According to r²SCAN, Gd4Ag15In5 (R3m) has an energy relative to the most stable decomposition products of 43 meV per atom and a total DOS at the Fermi energy of 0.25 per eV per atom. According to HSE, ZrTe₃I₂O₁₈ (P-3) has a theoretical Eg (direct) of 2.69 eV.